Simulation summary

Cr contact to GaSb(100) | r2SCAN | areal energy density of the interface 1.57 J m-2
TiN(111)/GaN(10$\bar{1}$0) interface with C substituted for N, 3.03×10¹⁴ atoms/cm² | HSE06 (remark: a lone dopant may differ; an idealized interface; the same calculation in r2SCAN failed its lab check on Si and Ge) | Schottky barrier height for electrons 1.15 eV | p-type SBH 2.05 eV